First-principles data

- AlZnY₂ (Fm3̄m, No. 225), neutral Zn_Al center, 32-atom cell, chemical potentials of the pure elements: PET-OMAD-S (machine-learned potential) formation energy 0.16 eV
- NiMg₂O₄ (Imma, No. 74), Au_Ni center, on 1 of 8 sublattice sites: WC (remark: doubtful: it includes the strain energy of another functional's geometry) substitution energy 2.71 eV
- Mg2ScZn (F-43m), neutral Sc vacancy, 32-atom cell: OFR2 density of states within about 0.4 eV of the Fermi level 0.456 states/eV per atom
- AuPt (Cmmm, No. 65), (100) surface, slab thickness = 9.7 Å: LDA surface energy 2.46 J/m2